{"formula": "Zr3P2", "sg": "Pnma", "xc": "r2SCAN", "reflectance at 450 nm [%]": 43, "reflectance at 550 nm [%]": 47, "reflectance at 633 nm [%]": 52, "reflectance at 650 nm [%]": 52}
{"formula": "BiCm3O7", "sg": "Cmcm", "xc": "r2SCAN", "Cm 5f PDOS per atom integrated over occupied states": 7.1, "center of gravity of occupied Cm 5f states relative to the valence band edge E_v [eV]": -1.24, "n(O 2p) per atom summed over filled states": 4.9, "normalized first moment of the occupied O 2p projected density of states about the VBM [eV]": -3.07}
{"formula": "Sn2MnKCl8", "sg": "P-1", "xc": "r2SCAN+U+rVV10", "effective density of states in the valence band at 300 K [per cm³]": 5.7e+19, "energy offset ΔE to the next same-spin valence band [eV]": 0.24, "energy separation between the spin-up and spin-down valence-band maxima [eV]": 0.00}
{"formula": "GdTiGe", "sg": "I4/mmm", "xc": "r2SCAN", "ΔE_f [eV/atom]": -0.80}
{"formula": "LiLu2Ir", "sg": "Fm-3m", "xc": "r2SCAN", "calculated band gap with SOC [eV]": 0.00}
{"formula": "Zn10AgY", "sg": "Pmmm", "xc": "r2SCAN", "Y 4d projected DOS at the Fermi level (states/eV per Y atom)": 1.05, "Ag 4d projected DOS at the Fermi level (states/eV per Ag atom)": 0.034, "Zn 3d projected DOS at the Fermi level (states/eV per Zn atom)": 0.007}
{"formula": "In3Rh2", "sg": "P-3m1", "xc": "r2SCAN", "ΔE_f [eV/atom]": -0.46}
{"formula": "NiZn2AsO6", "sg": "C2/c", "xc": "r2SCAN+U", "elastic constant C11 [GPa]": 252, "elastic constant C12 [GPa]": 118, "elastic constant C13 [GPa]": 107, "elastic constant C22 [GPa]": 333, "elastic constant C23 [GPa]": 125, "elastic constant C33 [GPa]": 310}
{"formula": "Mg5BaGe2", "sg": "Immm", "xc": "r2SCAN", "elastic constant C11 [GPa]": 88.7, "elastic constant C12 [GPa]": 18.6, "elastic constant C13 [GPa]": 24.1, "elastic constant C22 [GPa]": 96.9, "elastic constant C23 [GPa]": 17.7, "elastic constant C33 [GPa]": 91.5}
{"formula": "SnCoTcHf", "sg": "F-43m", "case": "Mössbauer hyperfine parameters of 119Sn", "xc": "r2SCAN", "Sn Mössbauer isomer shift with respect to CaSnO3 or SnO2 [mm/s]": 1.20, "Mössbauer quadrupole splitting of tin [mm/s]": 0.00, "electric field gradient (EFG) V_zz at tin nuclei [×10²¹ V/m²]": -0.054, "tin electric field gradient (EFG) asymmetry parameter": 0.00}
{"formula": "In3Pt2NiSc3", "sg": "P-62m", "xc": "r2SCAN", "σ_abs/V for a small spherical nanoparticle in water at λ = 400–700 nm [μm²/μm³]": 15, "σ_abs/V for a small spherical nanoparticle in water at λ = 700–1350 nm [μm²/μm³]": 4.9}
{"formula": "YFeAl", "sg": "Amm2", "xc": "r2SCAN", "elastic constant C11 [GPa]": 161, "elastic constant C12 [GPa]": 38.0, "elastic constant C13 [GPa]": 47.4, "elastic constant C22 [GPa]": 165, "elastic constant C23 [GPa]": 42.2, "elastic constant C33 [GPa]": 158}
{"formula": "TiNpCaO6", "sg": "P-31c", "xc": "r2SCAN", "hole mass parallel to the c-axis [m₀]": 39}
{"formula": "MgS", "sg": "P42/mnm", "xc": "r2SCAN", "average atomic basin volume of magnesium from Bader analysis [Å^3]": 6.4, "average atomic basin volume of sulfur from Bader analysis [Å^3]": 40.9}
{"formula": "Ir2Ta2Ca", "sg": "I4/mmm", "xc": "r2SCAN", "D(E_F) with spin-orbit interaction [per eV per atom]": 0.54, "atomisation energy per atom including spin-orbit effects [eV/atom]": 6.59}
{"formula": "PbAsO2F", "sg": "Cmcm", "xc": "r2SCAN", "minimum arsenic–oxygen bond distance d_min [Å]": 1.90, "minimum lead–oxygen bond distance d_min [Å]": 2.57, "minimum lead–fluorine bond distance d_min [Å]": 2.73}